CoSc2 in I4/mcm, No. 140
functional: HSE03
remark: without LO-TO splitting
ω_max(Γ): 257 cm^-1

AuSr2N in R-3m, No. 166
functional: MACE-MPA-0 (machine-learned potential)
remark: without LO-TO splitting
ω_max(Γ): 328 cm^-1

Ga2Ag2S3Te in C2, No. 5, biaxially strained by -1.5% in the (010) plane
functional: GGA-PBEsol
remark: without LO-TO splitting
ω_max(Γ): 343 cm^-1

CdCuAgSiSe4 in I-4, No. 82, +3.6% uniaxial deformation along [110]
functional: SevenNet-0 (machine-learned potential)
remark: without LO-TO splitting
ω_max(Γ): 356 cm^-1